DFT results

Formula; Symmetry; Method; Remark; Energy relative to the composition-weighted average of PdIn and PdMg in their Pm3̄m forms [meV atom⁻¹]
Pd₃Mg₂In; P3̄m1; HSEsol; doubtful: it includes the strain energy of another functional's geometry; -44.61